DFT results

## LaAgAu2 (I4/mmm, No. 139)
mBEEF results
formation energy: -0.65 eV/atom

## KF (Fm-3m, No. 225), (111) in-plane biaxial strain of -0.8%
HLE16 results
calculated smallest direct gap: 8.788 eV
expt.: unstrained KF (rocksalt, Fm-3m): band gap 10.9 eV (80 K, direct, Γ15(3/2)-Γ1 interband threshold, optical absorption)